reduced-density amorphous InGaZnO₄ (ρ = 5.24 g cm⁻³), O atom (bonded to 1 Ga and 3 Zn at 1.90 to 2.04 Å), defect-free, melt-quenched sample 7 by r²SCAN (remark: such values missed their lab check; a learned potential made the glass) → quadrupole coupling C_Q of ¹⁷O -1.33 MHz, field-gradient asymmetry η 0.11
amorphous 4:1:1 indium-gallium-zinc oxide, O atom (bonded to 3 In and 1 Zn at 2.07 to 2.34 Å), defect-free, melt-quenched sample 4 by LAK on r2SCAN geometries (remark: such values missed their lab check; a learned potential made the glass; the sign means little, as η is near 1) → quadrupole coupling C_Q of ¹⁷O 3.45 MHz
amorphous In-Ga-Zn oxide (In:Ga:Zn = 2:2:1), O atom (bonded to 1 In and 2 Ga at 1.84 to 2.19 Å), defect-free, quenched sample 5 by r²SCAN (remark: such values missed their lab check; a learned potential made the glass) → quadrupole coupling C_Q of ¹⁷O 5.38 MHz, field-gradient asymmetry η 0.08
amorphous 5:1:3 indium-gallium-zinc oxide, O atom (bonded to 1 Ga and 2 Zn; 1.81 Å from the defect) at interstitial H (charge -1; as a hydroxyl; nearest metals Zn at 2.4 Å, Zn at 2.4 Å, In at 2.7 Å, In at 2.7 Å and Ga at 2.7 Å) by HSE06 on r2SCAN geometries (remark: such values missed their lab check; a learned potential made the glass; it may ionize in a larger cell; metals trap two of the electrons, and in HSE06 such forms are almost never as stable as charge +1) → quadrupole coupling C_Q of ¹⁷O 4.94 MHz